{"formula": "amorphous InGaZnO4", "case": "Zn atom (bonded to 5 O; 2.44 Å from the defect) at interstitial H (charge +1; as a hydroxyl; nearest metals Zn at 2.4 Å, Zn at 2.5 Å, Zn at 2.5 Å, In at 2.7 Å and Ga at 2.9 Å)", "xc": "HSE06 on r²SCAN geometries", "remark": "such values missed their lab check; a learned potential made the glass", "electric quadrupole interaction constant C_Q(⁶⁷Zn) [MHz]": 23.9}
{"formula": "a-In-Zn-O (cation ratio In:Zn = 1:5)", "case": "Zn atom (bonded to 4 O; 2.57 Å from the defect) at interstitial H (charge +1; as a hydroxyl; nearest metals Zn at 2.4 Å, Zn at 2.4 Å, Zn at 2.6 Å, Zn at 2.7 Å and Zn at 2.7 Å)", "xc": "DFT (r2SCAN)", "remark": "such values missed their lab check; a learned potential made the glass", "electric quadrupole interaction constant C_Q(⁶⁷Zn) [MHz]": -15.8, "quadrupolar asymmetry parameter η_Q": 0.29}
{"formula": "amorphous In-Ga-Zn oxide (In:Ga:Zn = 1:3:6)", "case": "Zn atom (bonded to 4 O; 3.14 Å from the defect) at an O vacancy (charge 0; the missing O was bonded to 2 Ga and 1 Zn; nearest metals Ga at 1.3 Å, Ga at 1.7 Å, Zn at 2.3 Å, Ga at 3.1 Å and Zn at 3.1 Å)", "xc": "DFT (r2SCAN)", "remark": "such values missed their lab check; a learned potential made the glass", "electric quadrupole interaction constant C_Q(⁶⁷Zn) [MHz]": -22.4, "quadrupolar asymmetry parameter η_Q": 0.32}